RuAl in Pm-3m, Cu on Ru's site; DFT-r2SCAN (remark: not checked against measurements); dissolution energy of Cu with elemental bulk Cu and Ru as reference states 0.20 eV
gas-phase reaction Nb(CH3O)5 → NbO(CH3O)4 + CH3; a collision-limit estimate on CCSD(T)//PBE0-D3(BJ) with Lindemann falloff (remark: not checked against measurements); log10(k_max / s⁻¹) at 300 °C in 100 Pa N2, with k_max an upper bound on the rate constant -11.8
F-atom loss on electron ionization of gaseous HfF3(NH3) (products: HfF2(NH3)⁺ + F + 2 e⁻); PBE0-D3(BJ)//ωB97X-D3(BJ) (remark: not checked against measurements); thermochemical onset at 0 K 12.52 eV
(101) surface of α-cristobalite SiO2 with 4.9 NH2 groups per nm², band of the twist of NH2 bonded to Hf and Si (the higher in wavenumber of 2 such; one mode per cell) at the reacting site after the step N-H* + HfCl4 → N-HfCl3* + HCl, cell area 1.6 nm²; rev-vdW-DF2 (remark: such values missed their lab check in r2SCAN+rVV10; one of several forms of this termination; the product may have lower forms); harmonic frequency 1004 cm^-1
adsorbate-free Ge(100) with buckled Ge-Ge dimers in a p(2×2) arrangement, C atom (in C2H5; bonded to 3 H and C) of reacted ZnEt2 (split into C2H5Zn (on Ge) and C2H5 (on Ge)), 0.78 nm⁻² coverage; PBEsol ΔSCF on r2SCAN+rVV10 geometries (remark: its lab check passed, but had no case like this; other products may be lower); C 1s BE (vs. E_vac of the adsorbate-free surface, one-point calibration to experiment) 289.39 eV
free pair of neutral neon and scandium atoms, energies in the center-of-mass system, classical scattering by the repulsive branch of the lowest state identified; scalar-relativistic r2SCAN (remark: not checked against measurements); elastic momentum-transfer cross section Q_m at 100 eV 2.58 Å²; elastic momentum-transfer cross section Q_m at 300 eV 1.37 Å²; elastic momentum-transfer cross section Q_m at 1000 eV 0.654 Å²; elastic momentum-transfer cross section Q_m at 3000 eV 0.271 Å²
free pair of neutral potassium and technetium atoms, lowest state found, E_int/V_nn, with V_nn the nuclear repulsion energy; scalar-relativistic r2SCAN (remark: not checked against measurements; r2SCAN's free Tc atom has a configuration that isn't the lowest in CCSD(T)); Coulomb screening factor for atoms 1.5 Å apart 0.00185; Coulomb screening factor for atoms 1.6 Å apart 0.00127; Coulomb screening factor for atoms 1.8 Å apart 0.000610; Coulomb screening factor for atoms 2 Å apart 0.000331; Coulomb screening factor for atoms 2.2 Å apart 0.000144; Coulomb screening factor for atoms 2.4 Å apart 1.62e-05
gas-phase reaction Al(CH3CH(CH2)CH3)2(iPr-amd) → Al(CH3CH(CH2)CH3)(iPr-amd)(CH3) + CH3CHCH2, iPr-amd: N,N'-diisopropylacetamidinate; PBE0-D3(BJ) (remark: not checked against measurements); molar enthalpy of reaction at 298 K 90.2 kJ mol⁻¹; ΔS_reaction (T = 298 K, P = 1 bar) 199 J/(mol K)
CH3C(C)C(C)CHCHCC* → CH2C(C)C(C)CHCHCC* + H* on Ru(0001); harmonic transition-state theory on optB88-vdW//rev-vdW-DF2 (remark: the same calculation in rev-vdW-DF2 missed its lab check on barriers); decadic logarithm of the forward rate coefficient in s⁻¹ at 200 °C 4.8; decadic logarithm of the forward rate coefficient in s⁻¹ at 300 °C 6.2; decadic logarithm of the forward rate coefficient in s⁻¹ at 400 °C 7.2; base-10 logarithm of the per-site reverse rate constant in s⁻¹ at 300 °C and unit coverages 5.6
the aqueous cleavage of the Si-O bond of Si(OSiH3)2(OCH3)-OSiH3 (a cluster model of SiO2) by HF2⁻, 3 further explicit waters, etchant at 1 mol/L, associative path; PBE0-D3(BJ)/SMD//B3LYP-D4 (remark: this method missed its lab check); maximum Gibbs energy rise from the reactants or any minimum to a later transition state at 25 °C 69.9 kJ mol⁻¹; log₁₀(k_TST/s⁻¹) per bond (25 °C, [etchant] = 1 M) 0.5
gas-phase reaction Al(N(CH3)2)(C2H5)2 → Al(N(CH3)2)(C2H5)(CH2) + CH3; a collision-limit estimate on PBE0-D3(BJ) with Lindemann falloff (remark: not checked against measurements); log10(k_max / s⁻¹) at 300 °C in 100 Pa N2, with k_max an upper bound on the rate constant -11.8
elementary step SiH4* → SiH3* + H* on the Si-terminated (111) surface of CoSi2 at a preadsorbed Si coverage of 16.1 nm⁻², surface cell area 1.12 nm²; RPBE//rev-vdW-DF2 (remark: the clean surface's value is doubtful; it binds differently on the clean surface); transition-state destabilisation relative to the clean surface, both energies referenced to the gas (positive = less stable) 0.72 eV
hydrolytic cleavage of the titanium–oxygen bond of the TiO2 model compound Ti(OH)3-OTi(OH)3 by H2O in an aqueous medium, hydrolysis pathway, in pure water, 3 extra water molecules treated explicitly; LC-ωPBE-D3(BJ)/SMD//B3LYP-D4 (remark: this method missed its lab check; includes the metal's uptake of water; the metal may hold too few waters; forms with a further bridge, which can be much lower, were left out); G_rel of the reactant complex (RC) at 25 °C, with the infinitely separated reactants set to zero 5.9 kJ mol⁻¹; free energy change from the separate reactants to the Ti-O bond-breaking transition state at 25 °C 46.4 kJ mol⁻¹; Gibbs free energy change from the separated reactants to the product complex at 25 °C 33.3 kJ mol⁻¹
monoclinic zirconium(IV) oxide, Sb incorporated on the Zr sublattice, charge -1, atom: O with 2 Zr at 2.08 to 2.11 Å and 1 Sb at 2.09 Å, 2.1 Å from the defect; HSE06 ΔSCF on r2SCAN geometries (remark: such values missed their lab check); oxygen 1s core-electron binding energy minus its value at the same site in the defect-free lattice -0.01 eV; O 1s binding energy minus its site-averaged value in the defect-free lattice -0.26 eV
fluorinated monoclinic ZrO2(-111) surface at a F coverage of 18.0 nm⁻², reaction Zr(CH3)3* + F* → Zr vacancy + ZrF(CH3)3(g) at a top Zr atom (originally bonded to already come out onto the surface, 6.4 Å from its site, and has 6 F), rebuilt surface, 1.33 nm² simulation cell; HSE06-D3(BJ)//r2SCAN+rVV10 (remark: not checked against measurements; the surface has many rebuilt forms, and lower ones may exist; the surface is metastable, as it has a lower form); E_des of the etch product 2.09 eV
electron-impact cracking of HfF3(OH) gas to HfF3⁺ + OH + 2e⁻; ωB97M-V//ωB97X-D3(BJ) (remark: not checked against measurements); thermochemical onset at 0 K 13.80 eV
gaseous BH2(tBu), name: (tert-butyl)borane; CCSD(T)//ωB97X-D3(BJ); IE_v 10.47 eV
the gas-phase dissociation Al(CH2SiMe3)Cl2⁺ (rearranged) → AlCl2⁺ + CH2SiMe3; ωB97M-V//ωB97X-D3(BJ) (remark: not checked against measurements); 0 K dissociation energy 2.44 eV
amorphous InGaZnO4 (cooled at 3 K/ps), Ga atom (bonded to 4 O; 3.55 Å from the defect) at an O vacancy holding one H (charge +1; as H on metal; the missing O was bonded to 3 In and 1 Zn; nearest metals Zn at 2.0 Å, In at 2.0 Å, In at 2.7 Å, In at 3.1 Å and Ga at 3.3 Å); DFT-r2SCAN (remark: such values missed their lab check; a learned potential made the glass); nuclear quadrupole coupling constant C_Q of ⁷¹Ga -11.0 MHz; electric field gradient asymmetry parameter 0.80
Sc in place of Al paired with a vacancy of N at the 180° domain wall on (21-30) in wurtzite AlN, an IDB* with a kink every 2½ cells, whose step moves those kinks, charge +1, defect at (0.333, 0.667, 0) and (-0.333, 0.333, 0) of the non-polar parent's cell, one defect per 82 Å² of wall; LDA on r2SCAN+rVV10 geometries (remark: not checked against measurements; uncorrected for its images' field, which can attract the wall); defect–domain-wall binding energy (positive = attractive) 0.331 eV; magnitude of the defect energy difference between the two domains 0.000 eV
H-adsorbed Si(100) (θ = 6.8 H/nm², clean starting surface: p(2×2), buckled dimers), removal of one surface atom as SiH4(g), 1.18 nm² surface cell; rev-vdW-DF2//r2SCAN+rVV10 (remark: not checked against measurements; an upper bound); removal energy at the easiest site found, with any ligands taken from the surface 5.31 eV
bare Mo(110) surface, MoO2Cl2 adsorbed on a full inhibitor layer of butylamine (bound by BuNH2 → C4H10N* + ½ H2; 5.9 per nm²), less one molecule per cell,, 1.54 nm² supercell; optB88-vdW//r2SCAN+rVV10 (remark: not checked against measurements; it binds more strongly between the inhibitors; the adsorbed precursor is ionized, so this holds only at about one per cell); molecular E_ads, negative for exothermic adsorption -1.03 eV
removal of OH from gaseous W(OH)4 to leave W(OH)3; B2GP-PLYP-D3(BJ)//ωB97X-D3(BJ) (remark: not checked against measurements; a ground state's spin is unsure); BDE(0 K) 4.50 eV
bare W(110), reaction Ru(PhEt)(Et-chd) → C16H21Ru* + H* (by C-H scission; Ru(PhEt)(Et-chd) = (1-ethyl-1,4-cyclohexadiene)(ethylbenzene)ruthenium), 1.13 nm² cell; rev-vdW-DF2//r2SCAN+rVV10 (remark: r2SCAN+rVV10 missed its lab check on barriers; crowded by its periodic images; the adsorbed molecule has a nearly broken bond); E_TS − E_IS, with the adsorbed state as initial state (IS) 0.33 eV